First-principles data

orthorhombic MgZr3 intermetallic (Pmmn, no. 59), neutral magnesium self-interstitial, cell size N_atoms = 32 | SCAN | density of states within about 0.4 eV of the Fermi energy: 0.981 states/eV per atom
La3RhAl3Ge2 (P31m) | BEEF-vdW | density of states within about 0.4 eV of the Fermi energy: 0.467 states/eV per atom
orthorhombic rubidium potassium gold bromide (RbKAuBr4) (Pmmm, no. 47) | vdW-DF3-opt1 | density of states within about 0.4 eV of the Fermi energy: 0.282 states/eV per atom | mixing energy relative to K2AuBr4 and Rb2AuBr4 in the P4/mmm structure: 0.751 meV atom⁻¹
rhombohedral platinum cobalt oxide (PtCoO2) (R-3m, no. 166), calcium substituting for platinum, 14.3% Ca doping | r2SCAN+SOC | density of states within about 0.4 eV of the Fermi energy: 0.123 states/eV per atom
rhombohedral Pt2Cu2Al intermetallic (R-3m, no. 166) | MS-B86bl | density of states within about 0.4 eV of the Fermi energy: 0.583 states/eV per atom
BaAuP (P63/mmc), Sn substituting for P, 25% Sn | HSE06 | density of states within about 0.4 eV of the Fermi energy: 0.187 states/eV per atom
TiW2Mn (F-43m) | r2SCAN+rVV10 | density of states within about 0.4 eV of the Fermi energy: 0.650 states/eV per atom
tetragonal W3MoCu2Al10 intermetallic (P4/mmm, no. 123), germanium substituting for aluminum (next to 6 Al, 2 Cu, 1 Mo and 3 W), sublattice concentration 1/20 | GGA-PBEsol | density of states within about 0.4 eV of the Fermi energy: 0.242 states/eV per atom
tetragonal scandium zirconium antimonide (Sc3ZrSb2) (P-4m2, no. 115), neutral zirconium antisite on the antimony site, cell size N_atoms = 24 | LDA | density of states within about 0.4 eV of the Fermi energy: 0.957 states/eV per atom
Ta4AlC3 MAX phase, oxygen substituting for carbon (site 2 of 2), 16.7% O doping | r²SCAN (remark: doubtful: the cells may differ in a second way, such as a distortion that only some of them made, so their differences needn't come from the stated change) | density of states within about 0.4 eV of the Fermi energy: 0.344 states/eV per atom
Ni3In (P63/mmc), Pt substituting for Ni, 1 in 18 | GGA-PBEsol | density of states within about 0.4 eV of the Fermi energy: 1.144 states/eV per atom | spin polarisation in the vicinity of the Fermi level: -19.07 % | highest spin magnetic moment among all atomic sites: 0.210 μ_B
monoclinic niobium molybdenum tungsten selenide (NbMoWSe6) (Cm, no. 8) | GFN1-xTB (tight binding) | density of states within about 0.4 eV of the Fermi energy: 0.581 states/eV per atom | mixing energy relative to NbMo2Se6 and NbW2Se6 in the Cm structure: -0.647 meV atom⁻¹